monoclinic HfTiV₈Si₆ (space group C2), neutral v_V center, supercell size: 32 atoms by r²SCAN+D3(BJ)-ATM => DOS near EF (about ±0.4 eV) 0.731 states/eV per atom
monoclinic InGaAl₂P₂Sb₂ (space group Cm), (010) face, 8.3 Å thick film by r2SCAN => mean nearest-neighbor separation 2.449 Å, slab thickness between the outermost nuclei 7.384 Å, minimum nearest-neighbour distance 2.305 Å
triclinic BaCu₂Sb₂Se₆ (space group P-1), (010) face, 20.4 Å thick film by PBEsol => surface energy 0.10 J/m2
tetragonal Sc₅RhIn₄ (space group P4/mmm) by PET-OMat-S (machine-learned potential) => shear modulus (VRH average) 35.80 GPa, Young's modulus E in the Hill approximation 92.35 GPa, stiffness matrix element C11 110.0 GPa, stiffness matrix element C12 49.31 GPa, stiffness matrix element C13 63.15 GPa, stiffness matrix element C33 88.06 GPa
HfNbSnS6 (space group P312), sheet, 1 layer by rev-vdW-DF2 => cleaving energy 0.33 J/m2
tetragonal ordered Ta₀.₂Nb₀.₈ (space group I4/m), Mo_Ta center, 1/5 substitution by r2SCAN => DOS near EF (about ±0.4 eV) 1.315 states/eV per atom
CsInVCl6 (space group P312), (11-20) surface, 6.5 Å film by LDA (remark: not the ground state) => CBM depth below vacuum 4.30 eV
monoclinic TaPd₇ (space group C2/m) by r²SCAN+D3(BJ)-ATM+SOC => DOS near EF (about ±0.4 eV) 0.541 states/eV per atom
trigonal LaRh₂O₆ (space group P-31m) by r2SCAN => calculated band gap 0.00 eV
tetragonal Cr₂Rh₃Zn (space group P4/mmm), (101) face, 8.5 Å thick film by r2SCAN => calculated band gap 0.00 eV
Cd2HgSSe2 (space group I-4m2) by TASK => mh* (harmonic average over directions) 0.279 m₀
marcasite-type OsTe₂, (010) face, 12.8 Å thick film by N12 => CBM depth below vacuum 4.37 eV
Pd7ZnAs2Te2 (space group I4/mmm), neutral Pd vacancy (6-fold site), 24-atom cell, from the pure elements by PET-OMat-S (machine-learned potential) => energy of formation 1.54 eV
monoclinic Y₃RhPd₂In₂Sn (space group Cm) by r2SCAN => DOS near EF (about ±0.4 eV) 0.607 states/eV per atom
monoclinic MgCdAgInS₄ (space group Cm) by HSE06 => average volume per atom 24.4 Å^3/atom
orthorhombic CsTlK₂S₂ (space group Pmn2₁) by r2SCAN => mh* (harmonic average over directions) 1.264 m₀, median of the optical transition energies 5.025 eV